DFT results

Tin-site niobium (Nb_{Sn}) in tetragonal ZnSnSb2 in I-42d (1 in 8) was studied in DFT-r2SCAN, where its calculated energy separation between the highest filled and lowest empty states equals 0.000 eV.